Compound & Symmetry & Case & Method & D(E) averaged from about 0.4 eV below to about 0.4 eV above E$_{F}$ [states/eV per atom] \\
\hline
TaSi$_{3}$C$_{4}$ & #156 & Nb-for-Ta substitution (Nb$_\text{Ta}$), 1-in-4 replacement & GFN1-xTB (tight binding) & 0.333 \\